Simulation summary

gas-phase reaction ZrCp2Cl2 + NH3 → ZrCp2Cl(NH2) + HCl; ωB97M-V//PBE0-D3(BJ) (remark: not checked against measurements); reaction enthalpy ΔHr at T = 298 K 96.8 kJ/mol; free energy change ΔG for the reaction at 298 K, 1 bar 96 kJ/mol; free energy change ΔG for the reaction at 500 K, 1 bar 95 kJ/mol; free energy change ΔG for the reaction at 700 K, 1 bar 93 kJ/mol
fluorine substituting for oxygen in amorphous In₂O₃, O site with In nearest neighbors at 2.05, 2.11, 2.20 and 2.23 Å before doping, EC − EF = 0, energies referred to ½F₂ and ½O₂; HSE (remark: a learned potential made the glass; not checked against measurements; one site in one model; the ion has left its site, so it's more like an interstitial near a neutral vacancy); ΔEf (charge -1) 0.84 eV
monoclinic HfO2 [P21/c], Cu on Hf's site, net spin 2 μB at charge -1 and 1 μB at charge -2, in a metastable form at charge -1; DD-r2SCAN (remark: such values missed their lab check); structural relaxation energy of the q = -1 state from the atomic positions of the q = -2 state 1.27 eV; SHR in charge state -1, from the geometry of charge state -2 40; effective harmonic phonon energy of the q = -1 potential energy curve in the -1/-2 configuration coordinate diagram 27 meV; structural relaxation energy of the q = -2 state from the atomic positions of the q = -1 state 1.48 eV; SHR in charge state -2, from the geometry of charge state -1 44; effective harmonic phonon energy of the q = -2 potential energy curve in the -1/-2 configuration coordinate diagram 29 meV
bulk LaCl₃ crystal [P63/m], etch reaction LaCl3(s) + THF(g) → LaCl3(THF)(g); rev-vdW-DF2//r2SCAN+rVV10 (remark: only r2SCAN+rVV10 has a lab check's verdict); overall ΔE per removed atom 1.92 eV